Calculated properties

We ran HSE06 on a defect pair of a Mg substitutional on Si and a C-site vacancy in 4H-carborundum (4H polytype, charge +1, spin 1/2, on the hexagonal site of Si and the quasi-cubic site of C, about C1 symmetry, nucleus: Si with 4 C at 1.85 to 1.89 Å, 1.85 Å from the atom with the most spin, mean of 2 alike) (remark: the isotropic part lacks core polarization) and found that its principal ²⁹Si hyperfine value (smallest in size) is 25.1 MHz, its principal ²⁹Si hyperfine value (middle in size) is 27.6 MHz and its principal ²⁹Si hyperfine value (largest in size) is 29.2 MHz.
When gaseous Ge(OEt)4 (name: tetraethoxygermane) is calculated with PBE0-D3(BJ)//ωB97X-D3(BJ) (remark: not checked against measurements; the ion is at best metastable), the adiabatic electron affinity is 0.01 eV and the anion vertical detachment energy is 2.00 eV.
When an O atom (neighbours Zn at 1.84 Å (which has 4 O), In at 2.09 Å (5 O), In at 2.14 Å (5 O); 2.79 Å from the defect) at an O vacancy (charge +2; the missing O was bonded to 1 Ga and 3 Zn; nearest metals Zn at 1.8 Å, Ga at 2.0 Å, Zn at 2.8 Å, Zn at 2.8 Å and In at 3.5 Å) in a-InGaZnO₄ (low density, 5.24 g/cc) is calculated with r2SCAN with half a core hole (remark: such values missed their lab check; a learned potential made the glass; includes a lasting rearrangement of the glass), the shift of the onset of the O K-edge absorption (relative to the same atom without the defect) is -0.43 eV and the shift of the centroid of the O K-edge absorption (relative to the same atom without the defect) is 0.00 eV.
When gaseous SOF2⁻ (doublet, anion of: thionyl fluoride) is calculated with ωB97X-D3(BJ), the zero-point energy is 0.179 eV.
When the reaction O2* → 2 O* on Ni/Si-terminated NiSi(010) (axes b < a < c) is calculated with r2SCAN+rVV10//rev-vdW-DF2 (remark: the same calculation in rev-vdW-DF2 missed its lab check; it probably has a faster way to split; no saddle was found on the path; the top lies below the separated reactants or products), the energy of the proposed path's top above the adsorbed reactant is -0.01 eV and the energy of the proposed path's top relative to the gas-phase reactant is -3.42 eV.
When the reaction Ru(acac)3(g) + SiH3N(CH3)2(g) → RuSi(s) + 6/5 CH2CCCCH2(g) + CH3NCH2(g) + 3 CH3CHO(g) + 3 CO(g) + 41/10 H2(g) (acac: acetylacetonate) is calculated with rev-vdW-DF2 (remark: this method missed its lab check, putting depositions too far uphill), the electronic reaction energy is 9.91 eV, the reaction free energy with each gas at 1 bar (200 °C) is 1.06 eV, the reaction free energy with each gas at 1 bar (300 °C) is -0.51 eV and the reaction free energy with each gas at 1 bar (400 °C) is -2.08 eV.
We ran r2SCAN+rVV10//rev-vdW-DF2 on Mo((CH3)3CN)2(CH3NCH2)(N(CH3)2) adsorbed on Si-terminated Mo5Si3(110) (remark: the same calculation in rev-vdW-DF2 missed its lab check) and found that its formation energy (against Mo(s), CH4(g), NH3(g) and H2(g)) is 10.00 eV.
We ran RPBE ΔSCF on r2SCAN+rVV10 geometries on a C atom (bonded to 3 H and O) of intact adsorbed MeOH on Ru(0001), with a quarter layer of O in hcp hollows (2×2) (coverage 0.99 per nm²) (remark: not checked against measurements) and found that its core-level C 1s binding-energy shift (relative to C bonded to 3 H and O in gaseous MeOH, after adding the adsorbate-free surface's work function) is -1.11 eV.
We ran HSE06 on an Au substitutional on In in zincblende indium(III) phosphide (total magnetic moment 1 μB for q = -1 and 0 μB for q = -2) and found that its mass-weighted displacement ΔQ between the charge states (-1/-2) is 2.59 amu^½ Å and its largest displacement of an atom between the charge states (-1/-2) is 0.08 Å.
When Co on Al's site in RuAl (Pm-3m) is calculated with PBEsol + defect scattering theory (remark: not checked against measurements; it's magnetic in only some functionals), the residual resistivity in the dilute limit is 7.38 μΩ cm per at.%.
When R3m-structured InGaZnO₄ with 7.7×10²⁰ Al atoms per cubic centimeter in place of 6.25% of its In atoms (host crystal with unmixed Ga and Zn layers at its undoped r2SCAN lattice constants, regularly spaced neutral dopants, without spin-orbit effects) is calculated with TASK on r2SCAN geometries (remark: not checked against measurements), the theoretical band gap of the undoped host is 2.672 eV and the theoretical gap between the doped cell's filled and empty bands (at the sampled k-points) is 2.674 eV.
When the reaction Rh(hfac)(CO)2(g) + 7/2 N2O(g) → Rh(s) + 5/2 CF2O(g) + 1/2 CO2(g) + 4 CO(g) + 7/2 N2(g) + HF(g) (hfac: hexafluoroacetylacetonate) is calculated with CCSD(T) with measured sublimation enthalpies, the reaction enthalpy at 298 K is -8.97 eV.
When In solute at the Σ5(210)[001] STGB in fcc Cu (Cu substitutional site, 1.1 Å off the boundary plane, 1 solute/0.86 nm²) is calculated with r2SCAN (remark: this method missed its lab check), the segregation energy from a substitutional site in bulk Cu (negative if bound) is -0.23 eV.
We ran r2SCAN+rVV10 on a slab model of the tetragonal HfO₂ (110) surface (P42/nmc, free-standing, 8 cation layers) (Miller indices referred to a 3.6 × 3.6 × 5.2 Å cell, 2 H₂O adsorbed per 26 Å² surface cell on each side) (remark: not checked against measurements; it may have no barrier to the lower form; only metastable) and found that its spacing between cation layers 1 and 2 (counted from the surface, mean of both faces) is 2.521 Å, its spacing between cation layers 2 and 3 (counted from the surface, mean of both faces) is 2.516 Å, its spacing between cation layers 3 and 4 (counted from the surface, mean of both faces) is 2.522 Å and its spacing between cation layers 4 and 5 (counted from the surface, mean of both faces) is 2.520 Å.
When the gas-phase reaction Ti(MeCp)(OEt)3 → Ti(MeCp)(OEt)2 + OEt is calculated with a collision-limit estimate on ωB97M-V//PBE0-D3(BJ) (remark: not checked against measurements; unsure, as CCSD(T) disagrees), the log10 of an upper bound on the high-pressure rate constant in s⁻¹ (200 °C) is -16.6, the log10 of an upper bound on the high-pressure rate constant in s⁻¹ (300 °C) is -10.0 and the log10 of an upper bound on the high-pressure rate constant in s⁻¹ (400 °C) is -5.4.
We ran PBEsol ΔSCF on r2SCAN+rVV10 geometries on a surface C atom (bonded to 6 Ta; 2.2 Å below the surface's top heavy atom; one of 13 alike) of pristine TaC (100) facet (remark: its lab check passed, but had no case like this) and found that its core-level C 1s binding energy (from the Fermi level, calibrated to one measured line) is 283.65 eV and its core-level C 1s binding-energy shift (relative to the substrate's own line) is 0.23 eV.